Simulation summary

Compound, System, Theory, Remark, Result
bare amorphous HfO2, "reaction Hf(NMe2)4 → Hf(NMe2)3* + NMe2* (Hf(NMe2)4 = tetrakis(dimethylamido)hafnium) at a full inhibitor layer of aniline (bound by aniline → C6H6N* + H*; 1.7 per nm²), less one molecule per cell,, 1.19 nm² cell, gas at 10 Pa", transition-state theory on HSE06-D3(BJ)//r²SCAN+rVV10, "not checked against measurements; from a constrained structure, not a true saddle; one patch of a glass that a learned potential made; other bonds change too; the constraint may raise the top; the reference layer relaxed to a lower form; with estimated vibrations", log10 of the rate constant of the reverse reaction in s⁻¹ at 250 °C -6.4
clean (110) surface of tungsten, "reaction HfCl4 → HfCl3* + Cl* at a full inhibitor layer of FC6H4NH2 (bound by FC6H4NH2 → C6H5NF* + ½ H2; 2.7 per nm²), less one molecule per cell,, 1.48 nm² supercell, gas pressure 10 Pa", transition-state theory on r²SCAN+rVV10, "not checked against measurements; from a constrained structure, not a true saddle; with estimated vibrations", log10 of the rate constant of the reverse reaction in s⁻¹ at 250 °C 12.6; log10 of the fraction of impinging molecules that react at 250 °C 0.0
Si(100)-(2×1) surface with one OH and one H per dimer and all OH groups aligned on one side of the row, "reaction O-H* + MoCl5 → O-MoCl4* + HCl at a full inhibitor layer of (dimethylamino)trimethylsilane (bound by SiMe3(NMe2) + H* → SiC3H9* + C2H7N; 3.4 per nm²), less one molecule per cell,, 1.18 nm² supercell, gas pressure 10 Pa", transition-state theory on rev-vdW-DF2//r²SCAN+rVV10, not checked against measurements; its electronic state is in doubt; with estimated vibrations, log10 of the rate constant of the reverse reaction in s⁻¹ at 400 °C 3.0; log10 of the fraction of impinging molecules that react at 400 °C -8.3
bare TiN(100), "reaction HfCl4 → HfCl3* + Cl* at a full inhibitor layer of acetylacetone (enol) (bound by Hacac → C5H7O2* + ½ H2; 3.4 per nm²), less one molecule per cell,, 1.78 nm² cell, gas at 10 Pa", transition-state theory on rev-vdW-DF2//r²SCAN+rVV10, "not checked against measurements; from a constrained structure, not a true saddle; the rate leaves out the wait in a deeper state, so may be far too fast; the top may be a constrained point on the way into the layer; with estimated vibrations", log10 of the rate constant of the reverse reaction in s⁻¹ at 250 °C -3.9; log10 of the fraction of impinging molecules that react at 250 °C -0.1
clean (0001) surface of ruthenium, "reaction C6H9* + H2O → BuCCH + OH* at a full inhibitor layer of 1-hexyne (bound by BuCCH → C6H9* + ½ H2; 6.3 per nm²), 1.57 nm² supercell, gas pressure 10 Pa", transition-state theory on rev-vdW-DF2//r²SCAN+rVV10, r2SCAN+rVV10 missed its lab check on layers' densities and losses; a higher saddle may lie on the way; a lower path may exist; other bonds change too, log10 of the rate constant of the reverse reaction in s⁻¹ at 250 °C 6.2
amorphous Al2O3 with 7.2 OH per nm², "reaction O-H* + MoO2(acac)2 → O-MoO2(acac)* + Hacac (MoO2(acac)2 = bis(acetylacetonato)dioxomolybdenum) at a full inhibitor layer of bis(dimethylamino)dimethylsilane (bound by SiMe2(NMe2)2 + H* → SiC4H12N* + C2H7N; 1.8 per nm²), 1.11 nm² cell, gas at 10 Pa", transition-state theory on HSE06-D3(BJ)//r²SCAN+rVV10, not checked against measurements; a higher saddle may lie on the way; an unconfirmed saddle; one patch of a glass that a learned potential made; the slab has a lower form; with estimated vibrations, log10 of the rate constant of the reverse reaction in s⁻¹ at 250 °C -2.7; log10 of the fraction of impinging molecules that react at 250 °C -9.3
clean (111) surface of copper, "reaction C6H9* + H2O → BuCCH + OH* at a full inhibitor layer of 1-hexyne (bound by BuCCH → C6H9* + ½ H2; 6.1 per nm²), 1.48 nm² supercell, gas pressure 10 Pa", transition-state theory on r²SCAN+rVV10, this method missed its lab check on layers' densities and losses, log10 of the rate constant of the reverse reaction in s⁻¹ at 250 °C 8.3; log10 of the fraction of impinging molecules that react at 250 °C -11.6
"OH-terminated wz-CoO(0001), 5.7 bridge-bonded OH per nm², a model for cobalt's native oxide", "reaction [C4H9S]* + MoCl5 → Cl* + [C4H9S]MoCl4 at a full inhibitor layer of butanethiol (bound by BuSH + OH* → C4H9S* + H2O; 5.7 per nm²), 1.40 nm² supercell, gas pressure 10 Pa", transition-state theory on rev-vdW-DF2//r²SCAN+rVV10, "not checked against measurements; from a constrained structure, not a true saddle; in the adsorbed product the ligand only bridges to the surface; its electronic state is in doubt; other bonds change too; the top may be a constrained point on the way into the layer; this method nearly closes the oxide's gap; with estimated vibrations", log10 of the rate constant of the reverse reaction in s⁻¹ at 400 °C 7.6
"θ-TaN(0001), with a full layer of NH in the places of the next N", "reaction N-H* + MoF6 → N-MoF5* + HF, 0.89 nm² supercell, gas pressure 10 Pa", transition-state theory on rev-vdW-DF2//r²SCAN+rVV10, this method missed its lab check on sticking probabilities; its electronic state is in doubt, log10 of the rate constant of the reverse reaction in s⁻¹ at 250 °C 1.2; log10 of the fraction of impinging molecules that react at 250 °C -6.9
hydroxylated w-ZnO(0001) with 5.6 bridging OH nm⁻², "reaction MoO2Cl2 → MoO2Cl* + Cl* at a full inhibitor layer of (dimethylamino)trimethylsilane (bound by SiMe3(NMe2) + H* → SiC3H9* + C2H7N; 2.8 per nm²), 1.44 nm² supercell, gas pressure 10 Pa", transition-state theory on optB88-vdW//r²SCAN+rVV10, "not checked against measurements; a product has no bond to the surface, and might desorb; a surface atom is drawn up, over an unknown barrier; from a constrained structure, not a true saddle; the polar slab has an unscreened field; the top may be a constrained point on the way into the layer; with estimated vibrations", log10 of the rate constant of the reverse reaction in s⁻¹ at 400 °C 4.7
bare Mo(110), "reaction [C6H12BO2]* + MoO2Cl2 → Cl* + [C6H12BO2]MoO2Cl* at a full inhibitor layer of pinacolborane (bound by HBpin → BC6H12O2* + ½ H2; 2.6 per nm²), 1.54 nm² cell, gas at 10 Pa", transition-state theory on rev-vdW-DF2//r²SCAN+rVV10, "not checked against measurements; from a constrained structure, not a true saddle; the top may be a constrained point on the way into the layer; with estimated vibrations", log10 of the rate constant of the reverse reaction in s⁻¹ at 400 °C -16.6; log10 of the fraction of impinging molecules that react at 400 °C -9.2
"NH2/NH-terminated amorphous Si3N4 (4.3 NH2/nm², 4.3 NH/nm²)", "reaction APTES → SiC9H23NO3* (in which the surface's N-Si bond parts; APTES = (3-aminopropyl)triethoxysilane), 1.16 nm² supercell, gas pressure 10 Pa", transition-state theory on optB88-vdW//r²SCAN+rVV10, r2SCAN+rVV10 missed its lab check on sticking probabilities; its edge-sharing tetrahedra may be unusually reactive; one patch of a glass that a learned potential made; other bonds change too; the slab has a lower form, log10 of the rate constant of the reverse reaction in s⁻¹ at 250 °C -2.8
hydroxylated hexagonal La2O3(0001) slab with a surface OH concentration of 10.0 nm⁻², "reaction O-H* + Ru(EtCp)2 → O-Ru(EtCp)* + EtCpH (Ru(EtCp)2 = bis(ethylcyclopentadienyl)ruthenium) at a full inhibitor layer of aniline (bound by aniline + OH* → C6H6N* + H2O; 3.3 per nm²), less one molecule per cell,, 1.20 nm² supercell, gas pressure 10 Pa", transition-state theory on r²SCAN+rVV10, "not checked against measurements; other bonds change too; the slab has a lower form; the surface has many forms, and lower ones may exist; with estimated vibrations", log10 of the rate constant of the reverse reaction in s⁻¹ at 250 °C 11.0
amorphous TiO2 with 4.1×10¹⁴ OH/cm², "reaction Mo(C6H6)2 → Mo(C6H6)* + C6H6, 1.46 nm² supercell, gas pressure 10 Pa", transition-state theory on r²SCAN+rVV10, this method missed its lab check on sticking probabilities; a lower path may exist; a spin crossing wasn't calculated; one patch of a glass that a learned potential made; the saddle covers only part of the step; the saddle may be that of another motion, log10 of the rate constant of the reverse reaction in s⁻¹ at 250 °C 9.6
"hydroxylated monoclinic ZrO2(-111), with 4.5 bridging OH per nm², carrying the product of O-H* + Mo(NMe2)4 → O-Mo(NMe2)3* + HNMe2", "reaction Mo(NMe2)3* + H2 → MoH(NMe2)2* + HNMe2 (with further changes of bonds), 1.33 nm² cell, gas at 10 Pa", transition-state theory on optB88-vdW//r²SCAN+rVV10, not checked against measurements; a barrierless path may exist; a structure isn't fully relaxed; the precursor's own reaction is doubtful, log10 of the rate constant of the reverse reaction in s⁻¹ at 250 °C 7.5
rutile SnO2(110) terminated by 4.7 terminal and 4.7 bridging OH groups per nm², "reaction O-H* + Ru(EtCp)2 → O-Ru(EtCp)* + EtCpH (Ru(EtCp)2 = bis(ethylcyclopentadienyl)ruthenium) at a full inhibitor layer of (dimethylamino)trimethylsilane (bound by SiMe3(NMe2) + H* → SiC3H9* + C2H7N; 2.3 per nm²), less one molecule per cell,, 1.29 nm² supercell, gas pressure 10 Pa", transition-state theory on rev-vdW-DF2//r²SCAN+rVV10, "not checked against measurements; from a constrained structure, not a true saddle; sensitive to the slab's thickness; with estimated vibrations", "log10 of the rate constant of the reverse reaction in s⁻¹ at 250 °C 3.5; log10(forward TOF / s⁻¹) at 250 °C, without the back reaction -13.9"
clean (111) surface of rhodium, "reaction Ru(EtCp)2 → C14H17Ru* + H* (by C-H scission; Ru(EtCp)2 = bis(ethylcyclopentadienyl)ruthenium) at a full inhibitor layer of (dimethylamino)trimethylsilane (bound by SiMe3(NMe2) → SiC5H14N* + ½ H2; 2.0 per nm²), 0.99 nm² supercell, gas pressure 10 Pa", transition-state theory on optB88-vdW//r²SCAN+rVV10, not checked against measurements; its electronic state is in doubt; r2SCAN+rVV10's magnetism here may be an artefact; with estimated vibrations, log10 of the rate constant of the reverse reaction in s⁻¹ at 250 °C 6.5; log10 of the fraction of impinging molecules that react at 250 °C -3.3